DFT results

- Al2Cu2Ca (I4/mmm, #139), germanium incorporated on the aluminum sublattice (Ge_Al), 1 in 10: MVS density of states within about 0.4 eV of the Fermi energy 0.410 states/eV per atom
- IrSr3C3P2N (Pm, #6): rVV10 calculated bandgap energy 0.18 eV
- LuLiC2O6 (R-3, #148), lead incorporated on the lutetium sublattice (Pb_Lu), 1 in 4: DFT-LDA (remark: doubtful: it includes the strain energy of another functional's geometry) energy of substitution 7.12 eV
- SnSrS2 (Pmn2_1, #31), (010) slab, 11.8 Å film: WC ionisation energy 2.60 eV
- SnAs (I4mm, #107), (100) slab, 5.9 Å film: WC density of states within about 0.2 eV of the Fermi energy 0.660 states/eV per atom
- double perovskite YBa2SbO6, lutetium incorporated on the yttrium sublattice (Lu_Y), 1 in 4: DD-PBE0 calculated maximum bandgap in the neighbourhood of the Fermi energy 6.506 eV, calculated gap between the highest occupied and lowest unoccupied levels 6.506 eV
- L12 Ni3Sn (Pm-3m): r²SCAN density of states within about 0.4 eV of the Fermi energy 0.781 states/eV per atom
- AuPt5V4 (P4/mmm, #123), (110) slab, 5.7 Å film: r2SCAN+SOC calculated bandgap energy 0.00 eV
- Al4RhYGe2 (R-3m, #166), (11-20) slab, 6.1 Å film: HSEsol calculated bandgap energy 0.00 eV
- SnW6V2 (Immm, #71): PET-OMAD-S (machine-learned potential) average volume per atom 15.6 Å^3/atom
- wurtz-stannite CdAg2SiS4, vanadium incorporated on the cadmium sublattice, 1 in 4: HSE energy of substitution -0.70 eV
- Ru3Ta2La (P4/mmm, #123), neutral antisite ruthenium on the tantalum sublattice (Ru_Ta), 24-atom cell, from the pure elements: MS-PBEl (remark: doubtful: it includes the strain energy of another functional's geometry) energy of formation 2.24 eV